Tl3AsSeS2 [Cm] by GGA-PBEsol -> CBM effective mass 0.27 m_0
NiAl, (110) film, about 12 Å thick, with Sn for the outermost Al by GGA-PBE -> computed Eg 0.00 eV
orthorhombic YScInN3 (yttrium scandium indium nitride) [Imm2, #44], (010) facet, d_slab = 9.4 Å by HSE06 hybrid DFT -> valence band maximum below the vacuum level 4.37 eV
orthorhombic Ti-Ta-Al compound TiTaAl4 [Amm2, #38] by GGA-PBE -> electronic density of states near the Fermi level (within about 0.2 eV) 0.416 states/eV per atom
kesterite Ag2ZnSnTe4 by GGA-PBEsol -> unit cell dimension a 6.348 Å, length of lattice vector c 12.38 Å
cubic ZnO (zinc oxide) [F-43m, #216], neutral F interstitial defect, 32-atom supercell, Zn-rich conditions by SevenNet-l3i5+D3(BJ) (machine-learned potential) -> E_form -0.20 eV
(001)-oriented B1 CdO surface, d_slab = 7.0 Å by DFT-LDA -> computed Eg 0.00 eV; vs observed: bulk CdO (Fm-3m): optical gap = 2.5 eV (direct)
trigonal InAlN2 (indium aluminum nitride) [P3m1, #156] by DFT-LDA -> unit cell dimension a 3.283 Å, length of lattice vector c 5.412 Å, crystallographic density Dx 5.582 g/cm³, average nearest-neighbour interatomic distance 1.940 Å, shortest interatomic distance 1.855 Å
dhcp Pd by GGA-PBEsol -> unit cell dimension a 2.733 Å, length of lattice vector c 9.001 Å, crystallographic density Dx 12.14 g/cm³, average nearest-neighbour interatomic distance 2.733 Å, shortest interatomic distance 2.733 Å; vs observed: Pd (phase not stated): density = 12100 kg/m³ (100 K)
orthorhombic Mg2CdZn3O6 (magnesium cadmium zinc oxide) [Pmmm, #47] by GGA-PBEsol -> cell volume per atom 10.3 Å3/atom
3R graphite (C), neutral O interstitial defect, 32-atom supercell by PBE0 -> computed HOMO-LUMO gap 1.399 eV
orthorhombic Hf2TiC3 (hafnium titanium carbide) [Cmmm, #65] by GGA-PBEsol (remark: without LO-TO splitting) -> ω_max(Γ) 674 cm⁻¹
rhombohedral In2SeS [R3m, #160], sheet, 2-layer slab by r2SCAN+D3(BJ) -> E_vac − E_CBM 4.47 eV
rhombohedral InGaAl3N5 (indium gallium aluminum nitride) [R3m, #160], Hg replacing In, 1-in-4 replacement by SevenNet-0 (machine-learned potential) -> energy of substitution 2.81 eV
AuIn4 [C2/m], (100) surface, 12.3 Å film by r2SCAN+rVV10 (remark: doubtful: it includes the strain energy of another functional's geometry) -> surface energy γ 0.63 J/m^2
tetragonal Al3As2Sb [I-4m2, #119] by MS2 -> harmonic mean of the directional hole effective masses 0.266 m_0